We ran SevenNet-l3i5+D3(BJ) (machine-learned potential) on Hf2SnS4Se2 (P3m1) (+1.5% biaxial strain in (0001), no Poisson relaxation) and found that its E_strained − E_unstrained is 4.886 meV per atom and its direction-averaged in-plane stress σ_ip (positive for tension) is 2.194 GPa.
When hafnon (HfSiO4) (+0.75% axial strain in the [110] direction) is calculated with PET-OMAD-S (machine-learned potential), the E_strained − E_unstrained is 0.315 meV per atom and the uniaxial stress (tension positive) is 1.242 GPa.
When W5Ge3 (I4/mcm) (sheared by +1.5% between the [100] and [001] axes) is calculated with CHGNet 0.3.0 (machine-learned potential), the E_strained − E_unstrained is 0.286 meV per atom and the τ_shear is 0.435 GPa.
We ran LDA on gray As (R-3m) (-1.2% biaxial strain in the (0001) plane) and found that its E_strained − E_unstrained is 2.992 meV per atom and its direction-averaged in-plane stress σ_ip (positive for tension) is -1.903 GPa.
When Hf4MoSi3 (I4/mcm) (+1.6% biaxial strain in (110), no Poisson relaxation) is calculated with SevenNet-0 (machine-learned potential), the E_strained − E_unstrained is 9.052 meV per atom and the direction-averaged in-plane stress σ_ip (positive for tension) is 5.125 GPa.
We ran HSE06 on WZ InAs (+1.6% biaxial strain in (10-10), no Poisson relaxation) (remark: doubtful: the k-mesh, or the interpolation on it, may be too coarse) and found that its E_strained − E_unstrained is 7.152 meV per atom and its direction-averaged in-plane stress σ_ip (positive for tension) is 2.508 GPa.
We ran revTPSS on Cu2GaAlO4 (P-3m1) (+1.6% biaxial strain in the (0001) plane) and found that its E_strained − E_unstrained is 4.192 meV per atom and its direction-averaged in-plane stress σ_ip (positive for tension) is 4.694 GPa.
We ran PET-OMAD-S (machine-learned potential) on Pd3Ni3Ag2AuSn6 (R3) (+2% biaxial strain in (10-10), no Poisson relaxation) and found that its E_strained − E_unstrained is 10.79 meV per atom and its direction-averaged in-plane stress σ_ip (positive for tension) is 4.643 GPa.
We ran PET-OMAD-S (machine-learned potential) on Pb3ZrTiSnO9 (Cm) (-1% (010) biaxial strain) and found that its E_strained − E_unstrained is 1.706 meV per atom and its direction-averaged in-plane stress σ_ip (positive for tension) is -2.063 GPa.
We ran PET-OMAD-S (machine-learned potential) on MAX-phase Nb2GaC (-0.5% axial strain in the [0001] direction) and found that its E_strained − E_unstrained is 0.226 meV per atom and its uniaxial stress (tension positive) is -0.977 GPa.
When Pb3CdS2Se2 (R3m) (-0.75% biaxial strain in the (11-20) plane) is calculated with PET-OMAD-S (machine-learned potential), the E_strained − E_unstrained is 0.652 meV per atom and the direction-averaged in-plane stress σ_ip (positive for tension) is -0.561 GPa.
We ran SevenNet-l3i5 (machine-learned potential) on Ga4AlN2As3 (R3m) (-1% axial strain in the [1-100] direction) and found that its E_strained − E_unstrained is 0.373 meV per atom and its uniaxial stress (tension positive) is -0.667 GPa.
We ran rigid-ion Morse (force field) on BaCu2O2 (I41/amd) (+1% axial strain in the [100] direction) and found that its E_strained − E_unstrained is 0.403 meV per atom and its uniaxial stress (tension positive) is 0.786 GPa.
When Na2LiCa6N3Se3 (C2/m) (+3% biaxial strain in the (100) plane, other dimensions held) is calculated with PBEsol, the E_strained − E_unstrained is 15.40 meV per atom and the direction-averaged in-plane stress σ_ip (positive for tension) is 4.004 GPa.
When InGaZnO4 (R3m) (-1.5% (11-20) biaxial strain) is calculated with BLYP, the E_strained − E_unstrained is 4.011 meV per atom and the direction-averaged in-plane stress σ_ip (positive for tension) is -3.295 GPa.
When Pd4CuIn5 (P3m1) (+1% biaxial strain in the (0001) plane) is calculated with PET-MAD-S 1.6 (machine-learned potential), the E_strained − E_unstrained is 0.629 meV per atom and the direction-averaged in-plane stress σ_ip (positive for tension) is 0.533 GPa.
When orthorhombic CaZrO3 (uniaxially strained by +1.6% along [010], zero transverse strain) is calculated with PET-OMAD-S (machine-learned potential), the E_strained − E_unstrained is 2.712 meV per atom and the uniaxial stress (tension positive) is 4.193 GPa.
We ran GFN1-xTB (tight binding) on GeSi5 (P3m1) (+1.2% axial strain in the [11-20] direction) and found that its E_strained − E_unstrained is 1.199 meV per atom and its uniaxial stress (tension positive) is 1.424 GPa.
When Sr3Hg2P4 (C2/m) (+3% biaxial strain in the (010) plane, other dimensions held) is calculated with PBEsol, the E_strained − E_unstrained is 15.43 meV per atom and the direction-averaged in-plane stress σ_ip (positive for tension) is 3.283 GPa.
When Cu4P3S4 (P-1) (-0.8% (001) biaxial strain) is calculated with PBEsol, the E_strained − E_unstrained is 0.807 meV per atom and the direction-averaged in-plane stress σ_ip (positive for tension) is -0.831 GPa.
We ran PET-MAD-S 1.6 (machine-learned potential) on orthorhombic perovskite BiInO3 (Pna21) (+2.25% biaxial strain in (100), no Poisson relaxation) and found that its E_strained − E_unstrained is 8.647 meV per atom and its direction-averaged in-plane stress σ_ip (positive for tension) is 4.085 GPa.
When ordered RhIn0.25Al0.75 (P4/mmm) (-3% biaxial strain in (001), no Poisson relaxation) is calculated with PET-OMAD-S (machine-learned potential), the E_strained − E_unstrained is 33.61 meV per atom and the direction-averaged in-plane stress σ_ip (positive for tension) is -13.86 GPa.
When Ca2Cu3PdGe2P2 (C2) (+2.4% biaxial strain in the (001) plane) is calculated with SevenNet-0 (machine-learned potential), the E_strained − E_unstrained is 4.493 meV per atom and the direction-averaged in-plane stress σ_ip (positive for tension) is 1.784 GPa.
When Sn5CdTe6 (C2/m) (+3% axial strain in the [010] direction) is calculated with SG4, the E_strained − E_unstrained is 3.489 meV per atom and the uniaxial stress (tension positive) is 1.295 GPa.
We ran PBEsol on rhombohedral In2O3 (sheared by +6.75% between the [1-100] and [11-20] axes) and found that its E_strained − E_unstrained is 11.97 meV per atom and its τ_shear is 4.412 GPa.
We ran PET-MAD-S 1.6 (machine-learned potential) on PtAuAg10 (Cm) (-0.8% axial strain in the [010] direction) and found that its E_strained − E_unstrained is 0.409 meV per atom and its uniaxial stress (tension positive) is -0.948 GPa.
We ran PET-MAD-S 1.6 (machine-learned potential) on V2GaC MAX phase (-0.5% axial strain in the [1-100] direction) and found that its E_strained − E_unstrained is 0.251 meV per atom and its uniaxial stress (tension positive) is -1.329 GPa.
We ran SevenNet-0 (machine-learned potential) on Y5Mo2O12 (C2/m) (+3% axial strain in the [100] direction) and found that its E_strained − E_unstrained is 6.685 meV per atom and its uniaxial stress (tension positive) is 5.193 GPa.
We ran LDA on Pd6NiBi (P4/mmm) (uniaxially strained by +2% along [001], zero transverse strain) and found that its E_strained − E_unstrained is 3.872 meV per atom and its uniaxial stress (tension positive) is 3.907 GPa.
We ran r2SCAN on Ag12CuIn3 (P4/mmm) (-2.4% uniaxial strain along [110]) (remark: doubtful) and found that its E_strained − E_unstrained is 3.835 meV per atom.
When Ag2ZnSiSSe3 (Cm) (+2.4% (001) biaxial strain) is calculated with r2SCAN, the E_strained − E_unstrained is 6.636 meV per atom and the direction-averaged in-plane stress σ_ip (positive for tension) is 1.933 GPa.
When Nb5Si3 (I4/mcm) (-3.6% (110) biaxial strain) is calculated with MACE-MPA-0 (machine-learned potential), the E_strained − E_unstrained is 61.98 meV per atom and the direction-averaged in-plane stress σ_ip (positive for tension) is -17.78 GPa.